* H12Si108 model of a-Si:H with 10% H, reaction Si-Si + HBr → Si-Br + H-Si of one molecule with one Si-Si bond, site-averaged over 3 representative bonds: r2SCAN+rVV10 (remark: this method missed its lab check on reaction energies; a learned potential made the glass; some cells of the glass have a lower form; many such bonds gave no path; at some sites the attacked bond doesn't fully break) net reaction energy E_rxn (reference: molecule in vacuum and empty glass matrix, negative values favorable) 1.65 eV
* the aqueous cleavage of the Sn-O bond of Sn(OH)2F-OSn(OH)3 (a cluster model of SnO2) by H3PO4, 3 further explicit waters, etchant at 1 mol/L, a path on which the metal first binds the new group: PBE0-D3(BJ)/SMD//B3LYP-D4 (remark: this method missed its lab check; includes the metal's uptake of water; the metal may hold too few waters; forms with a further bridge, which can be much lower, were left out) Gibbs free energy of association of the separated reactants into the reactant complex at 25 °C -87.2 kJ/mol, ΔG_TS1 referenced to the separate reactants (Sn–O bond making and H transfer, T = 25 °C) -74.8 kJ/mol, ΔG(INT) relative to isolated reactants (bond unbroken, new metal-bound group other than H₂O, T = 25 °C) -119.0 kJ/mol, ΔG(separated reactants → product complex) at 25 °C -92.2 kJ/mol